First-principles data

- PmAg$_3$Te$_3$ (R$\bar{3}$, #148): HSE density 7.04 g/cm³, energy above competing phases -22 meV/atom
- Th$_3$Pd$_2$Al$_7$ (R$\bar{3}$m, #166): r²SCAN density 7.66 g/cm³, energy above competing phases 7 meV/atom, cohesive energy 4.96 eV/atom, states at Fermi level 0.43 per eV per atom
- Hf$_3$InC (Pm$\bar{3}$m, #221): r²SCAN density 12.07 g/cm³, cohesive energy 6.36 eV/atom, states at Fermi level 0.409 per eV per atom
- lithium strontium orthosilicate (I$\bar{4}$2m, #121): r²SCAN density 3.62 g/cm³, energy above competing phases 10 meV/atom, cohesive energy 5.51 eV/atom
- LaNiAg (Cmcm): GGA-PBEsol density 8.31 g/cm³, energy above competing phases 28 meV/atom, states at Fermi level 0.73 per eV per atom
- Y$_3$Co$_4$ (C2/m, #12): r²SCAN density 6.06 g/cm³, energy above competing phases 138 meV/atom, cohesive energy 4.45 eV/atom, states at Fermi level 0.76 per eV per atom
- Hg$_2$CdS$_3$ (Cc, #9): r²SCAN density 6.54 g/cm³, energy above competing phases 24 meV/atom, cohesive energy 2.22 eV/atom
- ordered Mg$_{0.5}$Zn$_{0.5}$O (P3m1, #156): r²SCAN density 4.28 g/cm³, energy above competing phases 53 meV/atom, cohesive energy 4.47 eV/atom
- Ba$_3$O$_2$Cl (C2/m, #12): r²SCAN density 4.08 g/cm³, energy above competing phases 56 meV/atom, cohesive energy 4.72 eV/atom, states at Fermi level 0.16 per eV per atom
- Mg2ZnS3 (Cc): r²SCAN density 2.70 g/cm³, energy above competing phases 29 meV/atom, cohesive energy 3.70 eV/atom
- ZrTaRu$_2$ (P4/mmm, #123): r²SCAN density 11.92 g/cm³, energy above competing phases 45 meV/atom, cohesive energy 7.07 eV/atom, states at Fermi level 0.70 per eV per atom
- HgCd2Zn2Se5 (I-4m2): r²SCAN density 5.99 g/cm³, energy above competing phases 19 meV/atom, cohesive energy 2.50 eV/atom
- Ba$_3$IrAu (R3, #146): optB86b-vdW density 8.00 g/cm³, states at Fermi level 0.53 per eV per atom
- cubic Laves phase SrRh$_2$: r²SCAN density 8.56 g/cm³, energy above competing phases -57 meV/atom, cohesive energy 4.49 eV/atom, states at Fermi level 0.77 per eV per atom [observed: density = 8.605 g/cm³ (Cu2Mg type (C15))]
- ZnSb2O6 (P42/mnm): r²SCAN density 6.60 g/cm³, energy above competing phases -117 meV/atom, cohesive energy 4.23 eV/atom [observed: density = 6.75 g/cm³ (tetragonal, C4 type)]
- RbZnI$_3$ (Cmc2$_1$, #36): r²SCAN+rVV10 density 4.33 g/cm³, energy above competing phases 20 meV/atom, cohesive energy 2.47 eV/atom